Calculated properties

At the r2SCAN meta-GGA level, KBC4N4 [I4_1/a, no. 88] shows a K-projected mean phonon frequency of 96 cm⁻¹, a B-projected mean phonon frequency of 816 cm⁻¹, a C-projected mean phonon frequency of 752 cm⁻¹ and a N-projected mean phonon frequency of 502 cm⁻¹. At the r2SCAN+rVV10 level, BaCaMnTe3 [Pnma, no. 62] shows a Ba-projected mean phonon frequency of 82 cm⁻¹, a Ca-projected mean phonon frequency of 116 cm⁻¹, a Mn-projected mean phonon frequency of 164 cm⁻¹ and a Te-projected mean phonon frequency of 90 cm⁻¹. According to r2SCAN meta-GGA, Sm2Zn(SO4)2(TeO3)2 [P-1, no. 2] has a Sm-projected mean phonon frequency of 136 cm⁻¹, a Zn-projected mean phonon frequency of 176 cm⁻¹, a Te-projected mean phonon frequency of 186 cm⁻¹, a S-projected mean phonon frequency of 685 cm⁻¹ and an O-projected mean phonon frequency of 473 cm⁻¹. At the r2SCAN+rVV10 level, Sr3Si2As4 [C2/c, no. 15] shows a Sr-projected mean phonon frequency of 111 cm⁻¹, a Si-projected mean phonon frequency of 323 cm⁻¹ and an As-projected mean phonon frequency of 149 cm⁻¹. According to r2SCAN meta-GGA, Na2BeSe2 [Ibam] has a Na-projected mean phonon frequency of 146 cm⁻¹, a Be-projected mean phonon frequency of 424 cm⁻¹ and a Se-projected mean phonon frequency of 127 cm⁻¹. According to r2SCAN+rVV10, gamma-GeSe [P6_3mc, no. 186] has a Ge-projected mean phonon frequency of 141 cm⁻¹ and a Se-projected mean phonon frequency of 136 cm⁻¹. At the r2SCAN meta-GGA level, In(NO3)3 [Cc, no. 9] shows an In-projected mean phonon frequency of 148 cm⁻¹, a N-projected mean phonon frequency of 936 cm⁻¹ and an O-projected mean phonon frequency of 487 cm⁻¹. At the r2SCAN meta-GGA level, Ca6GaN5 [P63/mcm] shows a Ca-projected mean phonon frequency of 213 cm⁻¹, a Ga-projected mean phonon frequency of 228 cm⁻¹ and a N-projected mean phonon frequency of 390 cm⁻¹. According to r2SCAN meta-GGA, Ga2SiO4F2 [Pnma, no. 62] has a Ga-projected mean phonon frequency of 251 cm⁻¹, a Si-projected mean phonon frequency of 581 cm⁻¹, an O-projected mean phonon frequency of 530 cm⁻¹ and a F-projected mean phonon frequency of 345 cm⁻¹. According to r2SCAN+rVV10, PdSeO3 [P2_1/m, no. 11] has a Pd-projected mean phonon frequency of 192 cm⁻¹, a Se-projected mean phonon frequency of 248 cm⁻¹ and an O-projected mean phonon frequency of 468 cm⁻¹. According to r2SCAN meta-GGA, Sr3Au2 [R-3, no. 148] has a Sr-projected mean phonon frequency of 92 cm⁻¹ and an Au-projected mean phonon frequency of 52 cm⁻¹. At the r2SCAN meta-GGA level, La3Ni4Ga2 [C2/m, no. 12] shows a La-projected mean phonon frequency of 84 cm⁻¹, a Ni-projected mean phonon frequency of 134 cm⁻¹ and a Ga-projected mean phonon frequency of 150 cm⁻¹.